First-principles data

With PBEsol on r2SCAN geometries, we obtain for the model's only W atom bonded to nine W and two O in the electrode in a stack of metal-insulator-metal stack (amorphous Al2O3, W(110) electrodes, O excess of 6.2 atoms/nm²) (remark: atoms' shifts narrowly missed their lab check; one small model of the interface; the stack has a lower, rebuilt form) an initial-state W 4f core-level shift relative to the average line inside the electrode of 0.21 eV.